Formula, Space group, Method, Mass density [g/cm3], Energy relative to the most stable decomposition products [meV/atom], Atomisation energy per atom [eV atom⁻¹]
Nb2V2O7F5, P1, r2SCAN+rVV10, 3.81, 10, 5.96